Calculated properties

## a bilayer of SnSSe (S-Sn-Se from the bottom) on SnSSe (Se-Sn-S from the bottom) in AcB CaB stacking, sites lettered from the bottom, anions in capitals
HSE06 on r2SCAN+rVV10 geometries results
remark: not checked against measurements
ΔV (electrostatic potential averaged over atomic sites, top layer − bottom layer): -14.2 mV